At the hybrid DFT (HSE06) level, SrCaCdAsSb (space group Cmc21) (-2% uniaxial strain along [100]) (remark: without LO-TO splitting) shows a highest zone-center phonon of 217 cm-1.
At the hybrid DFT (HSE06) level, the mercury magnesium selenide HgMgSe2 (space group Pmc21) shows a calculated band gap of 1.57 eV.
At the PET-MAD-S 1.6 (machine-learned potential) level, MgZn3S4 (space group P-43m) (-3% biaxial strain in the (001) plane) shows a volume of 19.8 Å³/atom.
At the PET-OMat-S (machine-learned potential) level, β-Sn (+2.4% biaxial strain in the (100) plane) shows an energy relative to the unstrained cell of 4.429 meV/atom and a mean in-plane stress, positive in tension of 1.062 GPa.